Computed values

PbMgSSe (space group P-6m2), (11-20) surface plane, 4.0 Å film
functional: hybrid DFT (HSE06)
ionisation energy: 5.8 eV

ordered HfS<sub>1.2</sub>Se<sub>0.8</sub> (space group C2/m), 2D sheet, 2 layers
functional: r²SCAN+rVV10
ionisation energy: 6.2 eV

WSTe (space group Pmma), 2D sheet, 1 layer
functional: r²SCAN+D3(BJ)
ionisation energy: 5.1 eV

Ir<sub>2</sub>NbYSb<sub>2</sub> (space group Pmn2<sub>1</sub>), (010) surface plane, 9.0 Å film
functional: DFT (LDA)
ionisation energy: 3.3 eV

YbCsI<sub>3</sub> (space group Pnma), (001) surface plane, 8.3 Å film
functional: HSEsol
remark: 4f levels left out
ionisation energy: 6.9 eV

K<sub>2</sub>HSBr (space group P2<sub>1</sub>/m), (010) surface plane, 14.4 Å film
functional: mBEEF
ionisation energy: 5.3 eV

Y2CI2 (space group P-3m1), sheet, 1 layer
functional: MS1
ionisation energy: 5.2 eV

Y<sub>2</sub>CaSe<sub>4</sub> (space group Imma), (110) surface plane, 11.6 Å film
functional: HSEsol+SOC
ionisation energy: 5.7 eV

NaRbSe (space group P4/nmm), (100) surface plane, 9.6 Å film
functional: PBEsol+D3(BJ)
ionisation energy: 3.6 eV

MnCs<sub>2</sub>Cl<sub>6</sub> (space group Fm-3m), (110) surface plane, 3.6 Å film
functional: DFT-PBEsol
ionisation energy: 6.6 eV

trirutile-type nickel tantalate, (001) surface plane, 4.5 Å film
functional: hybrid DFT (HSE06)
ionisation energy: 8.6 eV

CaMnCl6, neutral vacancy on the Cl sublattice in a sheet, calculated in a cell of 32 atoms
functional: WC
ionisation energy: 6.6 eV

ordered InP<sub>0.6</sub>As<sub>0.4</sub> (space group C2), (100) surface plane, 18.8 Å film
functional: hybrid DFT (HSE06)
ionisation energy: 4.7 eV

Mg<sub>3</sub>Bi<sub>2</sub> (magnesium bismuthide), (0001)-oriented film, about 14 Å thick
functional: DFT (r2SCAN)
ionisation energy: 5.3 eV

GaBNP (space group P3m1), (11-20) surface plane, 4.8 Å film
functional: MS0
ionisation energy: 5.6 eV

Ag2PbBr4 (space group C2/m), (110) surface, 8.5 Å film
functional: HSE03
ionisation energy: 6.8 eV

KLuO2 (space group R-3m), (11-20) surface, 10.1 Å film
functional: hybrid DFT (HSE06)
ionisation energy: 4.5 eV

Pb6S2SeTe3 (space group C2/m), (010) surface, 19.7 Å film
functional: DFT (LDA)
ionisation energy: 4.8 eV

Pb<sub>3</sub>Mg<sub>2</sub>S<sub>3</sub>Se<sub>2</sub> (space group R-3m), (11-20) surface plane, 6.0 Å film
functional: AM05
ionisation energy: 4.4 eV

Ga<sub>3</sub>B<sub>2</sub>NP<sub>4</sub> (space group R3m), (11-20) surface plane, 3.4 Å film
functional: optPBE-vdW
ionisation energy: 5.9 eV

ordered In<sub>0.8</sub>Al<sub>0.2</sub>P<sub>0.6</sub>Sb<sub>0.4</sub> (space group I-4m2), (100) surface plane, 6.4 Å film
functional: hybrid DFT (HSE06)
ionisation energy: 5.0 eV

MgSi<sub>2</sub>O<sub>5</sub> (space group Cmcm), (001) surface plane, 9.6 Å film
functional: r²SCAN+D3(BJ)-ATM
ionisation energy: 7.6 eV

B<sub>3</sub>PAsSb (space group Cm), (010) surface plane, 6.8 Å film
functional: DFT (r2SCAN)
ionisation energy: 5.5 eV

AlAuScLi (space group F-43m), (110) surface plane, 4.5 Å film
functional: N12-SX
ionisation energy: 3.0 eV

Hf3PtS8, sheet
functional: hybrid DFT (HSE06)
ionisation energy: 6.8 eV

GeSi3 (space group P-4m2), (100) surface, 9.7 Å film, hydrogen-capped
functional: hybrid DFT (HSE06)
ionisation energy: 4.9 eV

ordered Cd<sub>0.25</sub>Hg<sub>0.75</sub>Se<sub>0.5</sub>Te<sub>0.5</sub> (space group R3m), (11-20) surface plane, 6.7 Å film
functional: DFT (LDA)
ionisation energy: 5.3 eV

Ag<sub>2</sub>CaGeF<sub>8</sub> (space group Cmmm), (010) surface plane, 3.8 Å film
functional: hybrid DFT (HSE06)
ionisation energy: 7.8 eV

Cs<sub>2</sub>PbCl<sub>6</sub> (cesium hexachloroplumbate(IV)) (space group P-3m1), (10-10) surface plane, 6.3 Å film
functional: DFT (r2SCAN)
ionisation energy: 6.6 eV

HfSSe (space group C2/c), 2D sheet, 2 layers
functional: rMS-RPBEl
ionisation energy: 5.9 eV

Mg2CdZnSe4 (space group Cm), (010) surface, 10.4 Å film
functional: hybrid DFT (HSE06)
ionisation energy: 6.6 eV

CeLi<sub>2</sub>N<sub>2</sub> (space group P-3m1), (10-11) surface plane, 10.7 Å film
functional: DFT (r2SCAN)
ionisation energy: 3.3 eV